DFT results

## Ag2AuGe5P6 (#121), temperature: 900, bands: hse06, carriers: electrons, doping: 19
AMSET without the carriers' screening of phonons (r2SCAN's bands fitted to HSE06's, with spin-orbit coupling) results
AMSET-predicted Seebeck coefficient α at 900 K for 10¹⁹ cm⁻³ electron doping: -371 μV K⁻¹
maximum n-type power factor along the best axis at 900 K (AMSET): 69.7 μW/(cm K²)
best-to-worst-axis S²σ ratio at 900 K from AMSET, at the electron concentration that maximizes the best-axis S²σ: 1.1

## Li2MgHfNb2W3O18 (#1)
r2SCAN results
net magnetization: 0.00 μB/atom

## LiNi3 (#221)
r2SCAN, quasi-harmonic to first order results
average linear CTE at 300 K (r2SCAN): 14.4 ppm/°C
linear thermal expansivity α averaged from 300 K to 1000 K using the r2SCAN meta-GGA: 15.8 ppm/°C
average Grüneisen parameter at 300 K (r2SCAN): 1.76
thermal pressure coefficient αK_T at 300 K calculated with r²SCAN: 6.11 MPa/K

## MgSnP2 (#115), temperature: 300
HSE06 results
c-axis lattice thermal conductivity at 300 K from the Boltzmann transport equation with HSE06: 22.25 W/mK